First-principles data

We ran r2SCAN+rVV10 on Mo(CO)6 adsorbed on chlorinated monoclinic HfO2(-111), with 2.3 terminal Cl and 6.9 bridging Cl per nm² (coverage 0.76 per nm², intact) and found that its smallest interatomic distance between non-bonded adsorbate O and surface Cl atoms is 3.21 angstrom.
We ran HSE06 hybrid DFT on a-Ga2O3:O_i (remark: a learned potential made the glass; not checked against measurements; a lower hop is often missed) and found that its standard deviation over sites of the lowest single-hop barrier (charge -2, the spare oxide ion moves on) is 0.42 eV.